DFT results

TlCu2Te2 (I4/mmm, No. 139) / r2SCAN+rVV10 / density 8.03 g/cm³ / energy above competing phases -26 meV/atom / cohesive energy 3.31 eV/atom / states at Fermi level 0.33 per eV per atom
NaGaVO4 (P2/c) / r2SCAN+U / density 4.12 g/cm³ / energy above competing phases 97 meV/atom
α-NaVO2 / r2SCAN+U / density 4.21 g/cm³ / energy above competing phases -51 meV/atom
CuBC4N4 (P-43m, No. 215) / DFT (r2SCAN) / density 1.90 g/cm³ / energy above competing phases 492 meV/atom / cohesive energy 5.76 eV/atom; vs measured: density = 1.94 g/cm³ (experimental density, not X-ray)